The (100) surface of Fe3Co2Ni (Cmmm) (7.8 Å film) was studied in GGA-PBE, where its work function φ equals 4.73 eV.

monoclinic SnGeCSi9 (Cm) was studied in r²SCAN, where its electronic DOS in a window of about ±0.4 eV centered on the Fermi energy equals 0.088 states/eV per atom.

A neutral Ni vacancy in FeNi4 (I4/m) (30-atom cell) was studied in GGA-PBE, where its electronic DOS in a window of about ±0.4 eV centered on the Fermi energy equals 1.163 states/eV per atom, its spin polarization around the Fermi energy equals -60.73 %, its total spin magnetic moment of the cell equals 31.1 Bohr magnetons and its maximum site-projected spin moment equals 2.851 Bohr magnetons.

orthorhombic NiPtGe2 (Pmc2_1) was studied in GGA-PBEsol, where its atomic volume equals 14.6 Å³ per atom.

Within GGA-PBEsol, trigonal VWC (P3m1) is found to have an atomic volume of 11.5 Å³ per atom.

Within GGA-PBE, an orthorhombic CoFe2(110) slab (Cmme) (film thickness 5.8 Å) is found to have a work function φ of 4.28 eV.

The (11-20) surface of Al4C2Si (R-3m) (7.1 Å film) was studied in vdW-DF-cx (remark: doubtful: it includes the strain energy of another functional's geometry), where its γ_surf equals 1.49 J m-2.

Within GGA-PBE, monoclinic Sc2GaInO6 (Cm) (remark: doubtful) is found to have a directionally averaged hole effective mass (harmonic mean) of 2.173 m₀.